Task: estimate the HSE06-D3//r2SCAN+rVV10 result for FNO-adsorbed α-cristobalite SiO₂ (101) surface, 4.9 single silanol groups/nm² (coverage 0.61 per nm², intact) (remark: the same calculation in r2SCAN+rVV10 missed its lab check).
Answer: adsorption energy (negative if bound) -0.43 eV

Task: estimate the GGA-PBEsol result for cluster of 4 Al atoms on Rh(111) (lowest heaped or upright form).
Answer: shortest Al-Al distance in the cluster 2.59 Å, distance to the nearest surface Rh atom 2.36 Å, net Bader charge of the cluster 3.33 e, sum of the Hirshfeld spin moments of the cluster atoms 0.0 μ_B and adhesion energy relative to the free cluster frozen in its supported geometry (positive = bound) 11.31 eV

Task: estimate the harmonic transition-state theory on rev-vdW-DF2 result for *NiCl₂ → *NiCl + *Cl on NiSi₂(111) (Si-terminated) (remark: this method missed its lab check on barriers; it probably has a faster way to split).
Answer: log10 of the rate constant of the forward reaction in s⁻¹ at 200 °C 11.7, log10 of the rate constant of the forward reaction in s⁻¹ at 300 °C 11.8, log10 of the rate constant of the forward reaction in s⁻¹ at 400 °C 11.8, log10 of the reverse rate constant in s⁻¹ at 300 °C, per site at unit coverages 4.2 and log₁₀ of the surface reaction probability per collision from the gas phase at 300 °C 0.0

Q: What does HSE06 at r2SCAN's lattice give for C incorporated on the O sublattice neighboring C incorporated on the O sublattice (C_O–C_O) in ordered Hf₀.₅Zr₀.₅O₂ [Pc, monoclinic] (polar orthorhombic phase, Hf and Zr in alternate (001) planes, charge -2, at a 4-fold site of O and a 3-fold site of O, C1 symmetry)?
A: The length of the defect's C-C bond is 1.512 Å.

Task: estimate the a collision-limit estimate on PBE0-D3(BJ) with Lindemann falloff result for the gas-phase reaction WOBr4 → WOBr3 + Br (remark: not checked against measurements).
Answer: log10 of the upper-bound first-order rate constant (s⁻¹) at 300 °C under 100 Pa of N₂ -2.6

Q: What does r²SCAN give for polar orthorhombic (Pca21) ZrO2 with Ti on 6.25% of the cation sites ((111) film at -3% biaxial strain, one quasi-random Zr30Ti2O64 cell, uniform polarization reversal through the tetragonal structure) (remark: not checked against measurements)?
A: The transition-state energy for polarization switching, relative to the initial polar state is 18.3 meV per formula unit, the energy of the polarization-reversed state with respect to the starting state, for a fixed dopant arrangement is -5.8 meV per formula unit and the spontaneous polarisation along c, taken as half the switched charge is 56.3 μC/cm2.

Task: estimate the HSE result for Na incorporated on the Zn sublattice (Na_Zn) in ZnInGaO₄ [R3m, rhombohedral] (remark: a lower state may be missing; not checked against measurements).
Answer: zero-phonon line for electron capture in charge state 0 2.40 eV, reorganisation energy λ for electron capture by a centre of charge 0 1.14 eV, mean phonon energy ħω for electron capture at q = 0 47 meV, Huang–Rhys factor (lower bound) for electron capture in the 0 charge state 24.3, classical activation energy for non-radiative electron capture by a centre of charge 0 0.34 eV and luminescence band maximum for radiative capture of an electron by the defect with charge 0 1.26 eV

Task: estimate the HSE06 on r2SCAN geometries result for an O atom (bonded to 2 In and 1 Ga at 1.83 to 2.15 Å) in amorphous InGaO_x (In/Ga = 3/1) (defect-free, quenched sample 3) (remark: such values missed their lab check; a learned potential made the glass).
Answer: ¹⁷O QCC (C_Q) 4.79 MHz